Simulation summary

VCsF₄ in P2/c; r²SCAN+U; mean Bader basin volume (Cs): 32.5 Å³; mean Bader basin volume (V): 7.9 Å³; mean Bader basin volume (F): 14.7 Å³
TaSc₂B₆ in P6/mmm; r2SCAN; mean Bader basin volume (Sc): 8.9 Å³; mean Bader basin volume (Ta): 12.5 Å³; mean Bader basin volume (B): 9.3 Å³
Cr₂CuO₅ in C2/c; r²SCAN+U; mean Bader basin volume (Cu): 10.3 Å³; mean Bader basin volume (Cr): 6.9 Å³; mean Bader basin volume (O): 11.0 Å³
FeLu₆Sb₂ in P6̄2m; r2SCAN; mean Bader basin volume (Lu): 19.3 Å³; mean Bader basin volume (Fe): 32.4 Å³; mean Bader basin volume (Sb): 38.8 Å³
Zn₃RuHf₄ in P4/mmm; r2SCAN; mean Bader basin volume (Hf): 15.5 Å³; mean Bader basin volume (Ru): 22.1 Å³; mean Bader basin volume (Zn): 18.5 Å³
SnZn₂Ca₈ in Imm2; r2SCAN; mean Bader basin volume (Ca): 19.5 Å³; mean Bader basin volume (Zn): 66.0 Å³; mean Bader basin volume (Sn): 64.0 Å³
AlPtCa in Pnma; r2SCAN; mean Bader basin volume (Ca): 13.2 Å³; mean Bader basin volume (Pt): 36.3 Å³; mean Bader basin volume (Al): 10.2 Å³
V₅S₄ in I4/m; r2SCAN; mean Bader basin volume (V): 10.3 Å³; mean Bader basin volume (S): 20.5 Å³